With RPBE//rev-vdW-DF2, we obtain for Ru(CH2C(CH)CH2) on the Ru(0001) surface (remark: the same calculation in rev-vdW-DF2 missed its lab check) a ΔE_f (vs. Ru(s), CH4(g), H2(g)) of 5.52 eV.
With DD-PBE0, we obtain for interstitial O in amorphous InGaZnO4 (at a site where it rests at charge 0 as a peroxide ion, with O bonded to Ga at 1.91 Å, In at 2.63 Å, and O bonded to In at 2.17 Å, In at 2.24 Å, Fermi level at the conduction band minimum, against ½O2) (remark: a learned potential made the glass; not checked against measurements, and a related check on crystals missed; one site in one model) an E_f (q = 0) of 0.75 eV.
With RPBE//rev-vdW-DF2, we obtain for Mo(C6H6)(CO)2 on O-precovered Mo(110) (11.4 O/nm²) (1.75 nm² of surface per periodic cell) (remark: the same calculation in rev-vdW-DF2 missed its lab check on clean surfaces; the layer rearranges into a higher form than its reference, and a lower one may exist; the layer has a lower arrangement that the search missed) a formation energy ΔE_f with respect to solid molybdenum and gaseous CH4, H2O and H2 of 11.38 eV and a coverage-induced change in adsorption energy from the clean surface (positive if weaker) of 2.43 eV.
With RPBE//rev-vdW-DF2, we obtain for the SiH3–MoSi2(110) adsorption system (tetragonal substrate, molybdenum/silicon surface termination) (remark: the same calculation in rev-vdW-DF2 missed its lab check) a ΔE_form (ref. SiH4(g) and H2(g)) of -0.51 eV.
Calculations on CHCNCH adsorbed on Ir(111) with rev-vdW-DF2 (remark: this method missed its lab check) yield a formation energy (gas-phase references: CH4, NH3, H2) of 3.80 eV.
Calculations on Co(cyclo[C(CHCH3)CHCHCHCH]) adsorbed on Si-terminated CoSi2(111) with rev-vdW-DF2 (remark: this method missed its lab check) yield a ΔE_f (vs. Co(s), CH4(g), H2(g)) of 5.47 eV.
Calculations on Ta(CH3O)4 on N-terminated ε-TaN(10-11) with r²SCAN+rVV10//rev-vdW-DF2 (remark: the same calculation in rev-vdW-DF2 missed its lab check) yield a formation energy ΔE_f with respect to solid tantalum and gaseous CH4, H2O and H2 of -2.93 eV.
With optB88-vdW//rev-vdW-DF2, we obtain for adsorbed Al(acac)(CH3) on rhodium (211) (acac: acetylacetonate) (remark: the same calculation in rev-vdW-DF2 missed its lab check) a formation energy ΔE_f with respect to solid aluminum and gaseous CH4, H2O and H2 of 0.94 eV.
Calculations on CH2CNCH2 adsorbed on Si-terminated NiSi2(111) with rev-vdW-DF2 (remark: this method missed its lab check) yield a formation energy (gas-phase references: CH4, NH3, H2) of 3.98 eV.
Calculations on AlHCp adsorbed on Al/Ir-terminated IrAl(110) with RPBE//rev-vdW-DF2 (remark: the same calculation in rev-vdW-DF2 missed its lab check) yield a ΔE_f (vs. Al(s), CH4(g), H2(g)) of 5.10 eV.
Calculations on Co(CH3NC(CH3)NCH2)(Me-amd) adsorbed on Al/Co-terminated CoAl(110) (Me-amd: N,N'-dimethylacetamidinate) with RPBE//rev-vdW-DF2 (remark: the same calculation in rev-vdW-DF2 missed its lab check) yield a formation energy ΔE_f with respect to solid cobalt and gaseous CH4, NH3 and H2 of 11.55 eV.